Calculated properties

non-crystalline HfO₂ with 6.7 surface OH groups per square nanometer, reaction O-H* + Hf(OtBu)4 → O-Hf(OtBu)3* + tBuOH (Hf(OtBu)4 = tetrakis(tert-butoxo)hafnium) at a full inhibitor layer of (dimethylamino)trimethylsilane (bound by SiMe3(NMe2) + H* → SiC3H9* + C2H7N; 2.5 per nm²), in-plane cell area 1.19 nm² / HSE06-D3(BJ)//r²SCAN+rVV10 (remark: not checked against measurements; a surface atom is drawn up, over an unknown barrier; an unconfirmed saddle; one patch of a glass that a learned potential made; the top may be a constrained point on the way into the layer) / transition-state energy (relative to the separated reactants): 0.54 eV
non-crystalline SiO₂ with 4.1 surface OH groups per square nanometer, H2 adsorbed on a full inhibitor layer of dichlorodimethylsilane (bound by SiMe2Cl2 + H* → SiC2H6Cl* + HCl; 2.8 per nm²), in-plane cell area 1.45 nm² / transition-state theory on r²SCAN+rVV10 (remark: this method missed its lab check on layers' densities and losses; one patch of a glass that a learned potential made; the slab has a lower form) / log10 of the prefactor of molecular desorption in s⁻¹ (250 °C): 12.6 / log10 of the rate constant of molecular desorption in s⁻¹ (250 °C): 12.9 / log10 of the rate constant of molecular desorption in s⁻¹ (350 °C): 12.9 / log10 of the rate constant of molecular desorption in s⁻¹ (450 °C): 12.8
pristine W(110), HfCl4 adsorbed on a full inhibitor layer of (tert-butyl)(dimethylamino)dimethylsilane (bound by SiMe2(tBu)(NMe2) → SiC8H20N* + ½ H2; 2.0 per nm²), in-plane cell area 1.48 nm² / transition-state theory on optB88-vdW//r²SCAN+rVV10 (remark: not checked against measurements; it binds more strongly between the inhibitors; rates may be too high at low temperature; with estimated vibrations) / Arrhenius activation energy of molecular desorption (250 °C): 0.54 eV / log10 of the rate constant of molecular desorption in s⁻¹ (150 °C): 10.0 / log10 of the rate constant of molecular desorption in s⁻¹ (250 °C): 11.3 / log10 of the rate constant of molecular desorption in s⁻¹ (350 °C): 12.1
clean TiN(100) surface, reaction Ru(tmm)(CO)3 → Ru(tmm)(CO)2* + CO* (Ru(tmm)(CO)3 = tricarbonyl(trimethylenemethane)ruthenium) at a full inhibitor layer of butanoic acid (bound by nPrCOOH → C4H7O2* + ½ H2; 5.6 per nm²), in-plane cell area 1.78 nm² / rev-vdW-DF2//r²SCAN+rVV10 (remark: not checked against measurements; from a constrained structure, not a true saddle; its electronic state is in doubt) / activation barrier (from the adsorbed state): 5.07 eV
Ru(0001)-(2×2)-O (0.25 ML, hcp sites), reaction MoO2Cl2 → MoO2Cl* + Cl* at a full inhibitor layer of aniline (bound by aniline → C6H6N* + ½ H2; 4.0 per nm²), less one molecule per cell,, in-plane cell area 1.76 nm² / optB88-vdW//r²SCAN+rVV10 (remark: not checked against measurements) / reaction energy (from the separated reactants to the adsorbed products): -2.44 eV
bare Cu(111), reaction HfCp(NMe2)3 → C11H22HfN3* + H* (by C-H scission; HfCp(NMe2)3 = (cyclopentadienyl)tris(dimethylamido)hafnium) at a full inhibitor layer of (dimethylamino)dimethyl(octyl)silane (bound by SiMe2(nOct)(NMe2) → SiC12H28N* + ½ H2; 1.3 per nm²), 1.48 nm² cell, gas at 10 Pa / transition-state theory on optB88-vdW//r²SCAN+rVV10 (remark: not checked against measurements; the inhibitors move aside, over an unknown barrier; with estimated vibrations) / Arrhenius activation energy of the reaction from the adsorbed state (250 °C): 1.31 eV / log10 of the rate constant of the reaction from the adsorbed state in s⁻¹ (250 °C): 0.1 / log10 of the reaction probability per collision (250 °C): -10.4